Computed values

1. intermetallic Ni3Fe2Co2 (space group Imm2, #44): PET-OMat-S (machine-learned potential) E_f -0.02 eV per atom
2. Cs2RbIrO6 (cesium rubidium iridium oxide) (space group Fm-3m, #225): LDA E_f -1.44 eV per atom
3. PdSiS4 (space group P2/m, #10): HSE06+D3(BJ) (remark: doubtful: it includes the strain energy of another functional's geometry) E_f -0.57 eV per atom
4. intermetallic Sc3CuAu (space group P2/m, #10): LDA (remark: doubtful: it includes the strain energy of another functional's geometry) E_f -0.32 eV per atom
5. intermetallic SrPtZn4 (space group P-6m2, #187): r²SCAN E_f -0.43 eV per atom
6. Ti2Rh2Co2ZnAl (space group Fmm2, #42): r²SCAN E_f -0.61 eV per atom
7. Ag8Si (silver silicide) (space group I4/mmm, #139): r²SCAN E_f 0.10 eV per atom
8. CoNi2Al (space group P4/mmm): PET-OMat-S (machine-learned potential) E_f -0.33 eV per atom
9. intermetallic TaNiGa2 (space group P4/mmm, #123): HSE E_f -0.30 eV per atom
10. tribarium dinitride (space group P-3m1, #164): r2SCAN+D3(BJ)-ATM E_f -0.58 eV per atom [lab value: Ba3N2 (phase not stated): formation enthalpy = -90 kcal/mol (298 K)]
11. W2N3Cl3 (space group Pm): r2SCAN+rVV10 E_f -0.55 eV per atom
12. La2FeAlO6 (lanthanum iron aluminum oxide) (space group P4/mmm, #123): WC (remark: doubtful: it includes the strain energy of another functional's geometry) E_f -2.88 eV per atom
13. intermetallic ZrPd5In (space group P4/mmm, #123): LDA (remark: doubtful: it includes the strain energy of another functional's geometry) E_f -0.65 eV per atom
14. intermetallic Sc4CoPd2Zn (space group R-3m, #166): GGA-PBEsol E_f -0.62 eV per atom
15. intermetallic Co2PtNi (space group P4/mmm, #123): GGA-PBEsol E_f -0.06 eV per atom
16. Ba2Au2HfS5 (barium gold hafnium sulfide) (space group C2/m, #12): GGA-PBEsol E_f -1.31 eV per atom
17. NaPbCoH6 (sodium lead cobalt hydride) (space group F-43m, #216): GGA-PBEsol E_f -0.07 eV per atom
18. ScSiS3 (space group P-31m, #162): LDA E_f -1.33 eV per atom
19. LaRuCrSi2 (space group I-4m2): AM05 (remark: doubtful: it includes the strain energy of another functional's geometry) E_f -0.61 eV per atom
20. ordered PbZn0.5Hg0.5Te2 (space group Cmmm, #65): GGA-PBEsol E_f -0.18 eV per atom
21. Na2BaSiSe4 (space group I-42m, #121): GGA-PBEsol E_f -1.16 eV per atom
22. NbMo2O8 (space group C2/m): HSE (remark: doubtful: it includes the strain energy of another functional's geometry) E_f -2.18 eV per atom
23. CdSiAsN (space group I2_12_12_1, #24): HSE (remark: doubtful: it includes the strain energy of another functional's geometry) E_f -0.23 eV per atom
24. GaSeF (space group P6_3mc, #186): RPA@r2SCAN (remark: doubtful: it includes the strain energy of another functional's geometry) E_f -1.27 eV per atom
25. intermetallic Nb5Co2 (space group I4/mmm, #139): HSE E_f 0.24 eV per atom
26. intermetallic FeNi4 (space group I4/m, #87): LDA E_f -0.04 eV per atom
27. Rh4Pt6Ni2CuAu3 (space group P1, #1): LDA (remark: doubtful: it includes the strain energy of another functional's geometry) E_f 0.07 eV per atom
28. intermetallic Ba4Sr6PdAu (space group Pmmm, #47): MACE-MPA-0 (machine-learned potential) E_f -0.25 eV per atom
29. CuTaNbSb3 (copper tantalum niobium antimonide) (space group I2_12_12_1, #24): r²SCAN E_f -0.14 eV per atom
30. Ba7Bi3O2 (barium bismuth oxide) (space group I4/mmm, #139): GGA-PBEsol E_f -1.54 eV per atom
31. Be4FeGe (beryllium iron germanide) (space group F-43m, #216): GGA-PBEsol E_f -0.12 eV per atom
32. diantimony pentoxide (space group Cmmm, #65): LAK (remark: doubtful: it includes the strain energy of another functional's geometry) E_f -1.52 eV per atom [lab value: Sb2O5 (cubic): formation enthalpy = -234.4 kcal/mol (298 K)]